Computed values

With SevenNet-l3i5 (machine-learned potential), we obtain for BaCaHf2O6 (No. 38) (remark: without LO-TO splitting) a highest phonon wavenumber at q = 0 (without LO–TO splitting) of 760 1/cm.

With GGA-PBEsol, we obtain for ScAgHfS4 (Imma) an enthalpy of formation of -1.4 eV atom⁻¹.

With r2SCAN+D4, we obtain for MgAu2Ga (Fm-3m) (+1.6% biaxial strain in the (001) plane) a density of states within about 0.2 eV of the Fermi energy of 0.269 states/eV per atom and a mean Fermi velocity ⟨v_F⟩ of 11.62 10⁵ m/s.

With SevenNet-0 (machine-learned potential), we obtain for Sn2SeO5 (P-421c) (remark: without LO-TO splitting) a highest phonon wavenumber at q = 0 (without LO–TO splitting) of 788 1/cm.

Calculations on Mg2PtPd3 (No. 65) (+0.75% biaxial strain parallel to (001)) with r²SCAN yield a cell volume per atom of 15 Å3/atom.

With LDA, we obtain for FeMgSe (No. 164) a magnetic moment of 0.8 μB per atom.

With r²SCAN, we obtain for PbZn2Se2Te (No. 156) a m_e* of 0.71 m_0.

With r2SCAN+rVV10, we obtain for SnPSe (No. 52) (under biaxial strain of -3% in the (001) plane, other dimensions fixed) a m_e* of 0.56 m_0.

With HSE, we obtain for RbKZnS (No. 216) a cell volume per atom of 31 Å3/atom.

Calculations on Ba3ZnSe4 (No. 167) (uniaxial [0001] strain of -0.8%) with r²SCAN yield a strain averaged over the two transverse directions of 0.167 %.

Calculations on Heusler TiCo2Al (uniaxial [001] strain of +1%) with SevenNet-0 (machine-learned potential) yield a strain energy E_s of 0.234 meV per atom and an applied uniaxial stress (σ > 0 for tension) of 0.606 GPa.

Calculations on ScAgZn4 (No. 186) with GGA-PBEsol yield an elastic modulus C33 of 156.5 GPa, an elastic modulus C44 of 29.40 GPa, a Poisson's ratio (Voigt–Reuss–Hill average) of 0.395, a longitudinal wave velocity of the polycrystalline aggregate of 4.155 km/s, a S-wave velocity of the polycrystalline material of 1.728 km/s and a Debye temperature (elastic) of 233.9 K.

Calculations on ZrFe2Ge (No. 225) with GGA-PBEsol yield a longitudinal wave velocity of the polycrystalline aggregate of 6.326 km/s, a S-wave velocity of the polycrystalline material of 3.471 km/s and a Debye temperature (elastic) of 489.0 K.

Calculations on LaNi2Sb2 (No. 139) with GGA-PBEsol yield a cell volume per atom of 20 Å3/atom.

Calculations on C13H12N2O2 (No. 2) with GW (G₀W₀@r2SCAN) yield a theoretical min. direct gap of 5.279 eV.

Calculations on GaAlPSb (No. 115) with PET-OMAD-S (machine-learned potential) yield an enthalpy of formation of -0.2 eV atom⁻¹.